DFT results

Formula	Space group	Case	Functional	Remark	Result
orthorhombic NiAl3	Pnma	anti-site disordering, long-range order parameter 0.00, where 1 is ordered and 0 random	r²SCAN on PBEsol geometries	the lattice partly rebuilt itself on relaxing; a cell changed shape, which a film might not allow	approx. Al share of PDOS(EF) 34 %; approx. Ni share of PDOS(EF) 66 %
interstitial oxygen near the interface between amorphous Al2O3 and the underlying amorphous InGa3Zn2O8	-	0.9 Å into the amorphous InGa3Zn2O8 from interface 2, bonded to 1 Al + 1 In + 1 O at charge +2, bonded to 1 Ga + 1 In + 1 Zn at charge -2	TASK	one site in one model; not converged with the cell's size; the same calculation in HSE06 missed its lab check	effective U for charge state +1 0.04 eV
the reaction CH3CO* → CH3C* + O* on Mo(110)	-	-	r²SCAN+rVV10//rev-vdW-DF2	the same calculation in rev-vdW-DF2 missed its lab check	activation energy from the adsorbed reactant 0.24 eV
an O vacancy in amorphous In-Ga-Zn oxide (In:Ga:Zn = 2:1:2)	-	161-atom sample no. 7	HSE06	a learned potential made the glass; not checked against measurements; the RPA puts such levels lower in energy; corrected for the glass's own relaxation	+2/0 transition level depth below the conduction band edge, from the global-minimum site of each charge state -0.15 eV
N vacancy close to the Si3N4/GaN interface for the two polar orientations of GaN	-	3.7 Å into the amorphous Si3N4 from interface 1, the Ga face, (0001), of GaN against Si3N4, at a site bonded to 3 Si	TASK	one site in one model; the defect moves or rebonds away from this site; includes a wider rearrangement of the stack; not converged with the cell's size; the same calculation in HSE06 missed its lab check	effective U for charge state 0 -0.36 eV
surface reaction TiF4* + AlH3* → AlH3F* + TiF3* on the Al-terminated γ-TiAl(110) surface	-	-	RPBE//rev-vdW-DF2	this method puts whole depositions too far uphill; a bond is so stretched that an adsorbate may be little more than its pieces; may include the slab's own magnetism	energy of reaction with all species adsorbed separately 0.06 eV
amorphous SiO2 with a free OH surface concentration of 1.4 × 10¹⁴ cm⁻²	-	one impact of a neutral 25 eV Ar atom, incident along the normal, aimed at a point 0.1 Å from the middle of the widest gap between the top atoms, on a line that passes 0.78 Å from O 3.4 Å below the top and 1.48 Å from Si 3.7 Å below the top, slab at 0 K, depths below the host's highest atom, negative above it	r²SCAN molecular dynamics	the total energy wasn't well conserved; one trajectory, not a mean; a learned potential made the glass	E_kin of the projectile at 1.2 fs 25.03 eV; E_kin of the projectile at 7.1 fs 24.97 eV; E_kin of the projectile at 13 fs 24.60 eV; E_kin of the projectile at 19.1 fs 22.72 eV; E_kin of the projectile at 25.6 fs 15.52 eV; E_kin of the projectile at 27.1 fs 13.55 eV
clean (10-10)-oriented GaN surface	-	neutral Ge atom on Ga's site, 1.32 nm² cell	HSE06-D3(BJ)//r²SCAN+rVV10	r2SCAN+rVV10 missed its lab check; the reference has a trapped carrier, so it depends on that one's depth	segregation energy from the sixth atomic layer to the top atomic layer, negative if favourable -1.11 eV; segregation energy, 6th atomic layer → 2nd atomic layer (negative = favourable) -1.03 eV; 6th-to-3rd-layer segregation energy, negative when segregation is favoured -0.25 eV; segregation energy from the sixth to the fourth atomic layer, negative if favourable -0.34 eV
bare, unpassivated (110) RuAl	-	Mg atom (in C5H5Mg; bonded to 5 C, and to 2 Ru and Al of the surface) of reacted MgCp2 (split into C5H5Mg (on Al and Ru) and C5H5 (on Ru)), coverage 1.00 per nm²	PBEsol ΔSCF on r²SCAN+rVV10 geometries	its lab check passed, but had no case like this; its calibration, in a metal, may not carry over; other products may be lower	Mg 2p3/2 core-level binding energy relative to EF (calibrated against one experimental peak) 49.48 eV
amorphous InGaZnO4	-	Zn atom (bonded to 4 O at 1.93 to 2.10 Å), defect-free, quenched sample 4	r²SCAN with semicore states	such values missed their lab check; a learned potential made the glass	QCC C_Q for Zn-67 -18.8 MHz
the gas-phase reaction BH2N(CH3)2 → BH2N(CH2)(CH3) + H	-	-	rev-vdW-DF2//PBE0-D3(BJ)	not checked against measurements	molar enthalpy of reaction at 298 K 382.3 kJ/mol
the gas-phase dissociative ionization e⁻ + CoCl2(py) → CoCl(py) + Cl⁺ + 2 e⁻	-	py: pyridine	ωB97M-V//ωB97X-D3(BJ)	not checked against measurements	thermochemical threshold Eth(0 K) 16.76 eV
cubic AlMo3	Pm-3n	isolated [100] nanowire with a diameter of 0.79 nm, made, 16 atoms per repeat, as Al4Mo12	r2SCAN	magnetic here, unlike the bulk, perhaps spuriously; another spin state competes	max. site magnetic moment 0.46 μB; minimum atomic magnetic moment m_min (negative when opposite to the largest moment) -0.06 μB; sum of local magnetic moments per 16-atom cell 2.46 μB
a-In–Ga–Zn–O with cation ratio In:Ga:Zn = 1:3:2	-	Ga atom (with a share of the trapped electrons; neighbours O at 1.87, 1.90 and 1.91 Å; nearest metal Zn at 2.51 Å; 3.59 Å from the defect) at an O vacancy holding one H (charge -1; as H on metal; the missing O was bonded to 2 In, 1 Ga and 1 Zn; nearest metals In at 2.0 Å, In at 2.2 Å, Ga at 2.2 Å, Zn at 2.3 Å and Ga at 3.5 Å)	LAK ΔSCF on r²SCAN geometries	not checked against measurements; a learned potential made the glass; metals trap two of the electrons, and in HSE06 such forms are almost never as stable as charge +1; without the cell's charged background, about 0.2 eV higher per unit of positive charge	Ga 2p core-level binding energy shift relative to the Ga average in the defect-free film 0.09 eV
monoclinic HfO2	-	Zr-for-Hf substitution neighboring a H interstitial defect, charge +1, atom: O with 1 H at 0.98 Å, 2 Hf at 2.18 to 2.19 Å and 1 Zr at 2.30 Å, 1.0 Å from the defect	HSE06 ΔSCF on r²SCAN geometries	such values missed their lab check	oxygen 1s core-electron binding energy minus its value at the same site in the defect-free lattice 2.55 eV; O 1s XPS chemical shift vs. the mean of all oxygen sites in the defect-free crystal 2.29 eV
the reaction NHNH* → 2 NH* on N-terminated ε-TaN(10-11)	-	-	rev-vdW-DF2	not checked against measurements	energy of reaction with all species adsorbed separately -1.96 eV
amorphous-phase TiSi2O6	-	reaction Ti-O + H2O → Ti-OH + H-O of one molecule with one Ti-O bond, at one 1.81 Å bond picked as typical, with the attacked Ti bonded to 4 O, and the leaving O to 1 Si and 1 Ti at an angle of 155° to the bond	r²SCAN+rVV10	not checked against measurements; a learned potential made the glass; other bonds change too; the search is unsure in glasses with a metal	pre-reaction complex (PRC) formation energy from the free gas molecule and the empty glass host -0.55 eV
h-BN	-	O interstitial defect	r²SCAN+rVV10	-	Bader charge of the O atom in charge state 0 -0.86 e; Bader charge of the O atom in charge state -1 -1.21 e; Bader charge of the O atom in charge state -2 -1.56 e
w-AlN	-	Ni-for-Al substitution, net spin 3 μB at charge 0 and 2 μB at charge -1	HSE06 + one-dimensional multiphonon theory	other routes probably dominate; such values missed their lab check badly, and real capture can be far faster	direct MPE hole capture cross section at 300 K (initial charge -1) 1.6e-21 cm²; direct MPE hole capture cross section at 150 K (initial charge -1) 2e-21 cm²; direct MPE hole capture cross section at 450 K (initial charge -1) 2.6e-21 cm²; direct multiphonon hole capture coefficient at 300 K for the defect in charge state -1 1.5e-14 cm³/s; local Arrhenius activation energy of the cross-section for capturing a hole at charge -1, near 300 K 0.01 eV
CH3NCH2(ads) → CH2NCH2(ads) + H(ads) on Si-terminated PtSi(011) (axes b < a < c)	-	-	optB88-vdW//rev-vdW-DF2	the same calculation in rev-vdW-DF2 missed its lab check; the barrier may be too low, as DFT didn't follow the whole path	activation energy from the adsorbed reactant 1.19 eV; saddle-point energy with respect to the gaseous reactant -0.78 eV
P21/c monoclinic phase of ZrO2 with Be dopants at 3.12% of cation sites and charge-neutralizing O vacancies at 1.56% of sites	-	stress-free, one quasi-random Zr31BeO63 cell	HSE06	not checked against measurements	theoretical band-gap energy (counting any defect levels) 5.24 eV
amorphous Si3N4 with 4.3 NH2 and 4.3 NH per nm²	-	reaction N-H* + MoCl5 → N-MoCl4* + HCl at a full inhibitor layer of butanoic acid (bound by nPrCOOH + NH2* → C4H7O2* + NH3; 4.3 per nm²), less one molecule per cell,, 1.16 nm² cell, gas at 10 Pa	transition-state theory on HSE06-D3(BJ)//r²SCAN+rVV10	not checked against measurements; from a constrained structure, not a true saddle; its edge-sharing tetrahedra may be unusually reactive; one patch of a glass that a learned potential made; the slab has a lower form; the true top may be higher; with estimated vibrations	Arrhenius parameter Ea for the rate constant from the adsorbed state at 400 °C 1.22 eV; log10 of the first-order rate constant for reaction of the adsorbed species, in s⁻¹, at 400 °C 4.1; log10 of the reactive sticking probability at 400 °C -7.9
Hf single atom on pristine GaSe monolayer, free-standing	-	-	RPBE on r²SCAN+rVV10 geometries	the same calculation in r2SCAN+rVV10 missed its lab check; a lower state that displaces an atom of the sheet isn't counted	E_bind at the most favourable binding site, free-atom reference, positive when bound 3.22 eV
Al(CH3CH(CH2)CH3)* + H* → Al* + CH3CH(CH3)CH3* on Al/Ir-terminated IrAl(110)	-	-	optB88-vdW//rev-vdW-DF2	the same calculation in rev-vdW-DF2 missed its lab check	ΔE‡ from the separately adsorbed reactants 1.88 eV
reaction RuCl2Br(g) + e⁻ → RuClBr⁺(g) + Cl⁻(g) + e⁻	-	-	B2GP-PLYP-D3(BJ)//ωB97X-D3(BJ)	not checked against measurements	thermochemical threshold Eth(0 K) 8.44 eV
equilibrium HSO3⁻(aq) ⇌ SO3²⁻(aq) + H⁺(aq)	-	ligand, in any protonation state: sulfite	r²SCAN-D4/SMD//B3LYP-D4 with no outer waters and a literature proton hydration energy	the same calculation in ωB97M-V/SMD missed its lab check; the method's mean absolute error on like measurements is 3.4 log units	acidity constant pK_a at 25 °C 16.9
aqueous-phase oxidation of SiH3-SnH3 (a model cluster for SiGeSn) with H2O2 at the Si-Sn bond	-	3 further explicit waters, etchant at 1 mol/L, multistep oxidation	ωB97M-V/SMD//B3LYP-D4	this method missed its lab check	gas-phase electronic energy component of the Gibbs free energy of activation at 25 °C 115.2 kJ/mol; solvation contribution to the Gibbs free energy of activation (implicit solvent, 25 °C) -34.5 kJ/mol; zero-point component ΔE_ZPE of the Gibbs activation energy at 25 °C -5.5 kJ/mol; thermal correction to ΔH‡ at 25 °C (ZPE not included) -0.7 kJ/mol; entropy correction (-TΔS) to the Gibbs activation energy at 25 °C 45.7 kJ/mol
tetragonal Zr2Si	I4/mcm	Zr self-interstitial	PBEsol	not checked against measurements	E_f,eff (300 °C, stoichiometric composition) 5.86 eV
CdTe	F-43m	Frank partial of interstitial type, Burgers vector 1/3⟨111⟩, line along ⟨110⟩, fault plane (111), lowest core structure found, dipole array with cores 24 Å apart	r2SCAN	not checked against measurements	Ec at r0 = b, Cd/Te core average 0.468 eV/Å; total energy per unit length of dislocation line, E_core + Eel + ESF, Cd/Te core average 0.561 eV/Å; prelogarithmic energy factor 0.161 eV/Å; excess volume per unit length, mean of the Cd and Te cores -0.4 Å³/Å
Sb-doped 4H-SiC (P6₃mc, 1.0×10²¹ cm⁻³, 2.08% of Si sites substituted)	-	periodic array of neutral dopants, site beside 4 C (hexagonal), at the undoped r2SCAN lattice, site symmetry 3m, no spin-orbit coupling	HSE06 on r²SCAN geometries	this method missed its lab check; another form is close in energy, and other methods may prefer it	theoretical Δ(EC − EV) on doping for the host-like band edges -0.051 eV
a-In–Ga–Zn–O with cation ratio In:Ga:Zn = 1:1:2	-	O atom (neighbours In at 2.11 Å (which has 4 O), Zn at 2.18 Å (4 O), Zn at 2.23 Å (5 O), In at 2.28 Å (5 O); 2.64 Å from the defect) at an O vacancy (charge +1; the missing O was bonded to 2 In and 1 Ga; nearest metals Ga at 1.8 Å, In at 2.2 Å, In at 2.2 Å, Ga at 3.3 Å and Ga at 3.5 Å)	LAK on r²SCAN geometries	not checked against measurements; a learned potential made the glass; it may ionize in a larger cell; this form is never the stable one in HSE06	¹⁷O isotropic hyperfine coupling constant -60.4 MHz; principal ¹⁷O hyperfine coupling constant of smallest magnitude -50.9 MHz; principal value of A(¹⁷O) with the second-largest magnitude -51.3 MHz; largest-magnitude principal component of the oxygen-17 hyperfine interaction -79.1 MHz
perovskite SrTiO3 with 7 Sr replaced by Ba in a supercell of 8 formula units	-	one quasi-random cell, stress-free, space group R3m, pseudocubic axes a ≤ b ≤ c	PBEsol on r²SCAN+rVV10 geometries	this method missed its lab check	ion-clamped dielectric constant in the a direction 5.98; high-frequency relative permittivity ε∞ in the b direction 5.98; high-frequency dielectric constant along c 5.98